Computed values

The (100) surface plane of IrO2 (P42/mnm) (9.1 Å slab) was studied in PBE, where its specific surface energy equals 1.96 J m-2.
The (101) surface plane of BaNi2P2 (I4/mmm) (11.3 Å slab) was studied in PBE, where its specific surface energy equals 0.73 J m-2.
Within PET-OMat-S+D3(BJ) (machine-learned potential), the (11-20) surface plane of ScInAl2N4 (P3m1) (8.3 Å slab) is found to have a specific surface energy of 1.76 J m-2.
The (111) surface plane of L12 PdNi3 (6.3 Å slab) was studied in CHGNet 0.3.0 (machine-learned potential), where its specific surface energy equals 1.44 J m-2.
The (110) surface plane of YScInN3 (I4mm) (9.5 Å slab) was studied in PBE, where its specific surface energy equals 0.82 J m-2.
Within MACE-MPA-0 (machine-learned potential), the (11-20) surface plane of Cu2InAlSe4 (P-3m1) (9.9 Å slab) is found to have a specific surface energy of 0.15 J m-2.
The (11-20) surface plane of w-AlN (9.4 Å slab) was studied in PBE, where its specific surface energy equals 2.20 J m-2.
Within vdW-DF-cx, the (010) surface plane of Pd5PtGe3 (Amm2) (11.5 Å slab) (remark: doubtful: it includes the strain energy of another functional's geometry) is found to have a specific surface energy of 1.73 J m-2.